First-principles data

When Rb2TlTiCl6 in Pmmn is calculated with r²SCAN+U+rVV10, the energy above hull is 37 meV/atom, the density is 3.31 g/cm³ and the formation energy with spin-orbit coupling is -1.880 eV/atom.